Simulation summary

- Sn2SSeTe2 (C2/m): SevenNet-0 (machine-learned potential) E_form -0.25 eV per atom
- orthorhombic AgAuSe (Cmme, No. 67): rev-vdW-DF2 (remark: doubtful: it includes the strain energy of another functional's geometry) E_form 0.15 eV per atom
- LaScIn6 (P4/mmm): PBEsol E_form -0.45 eV per atom
- tetragonal Mg₂PdZn (P4/mmm, No. 123): PBEsol E_form -0.41 eV per atom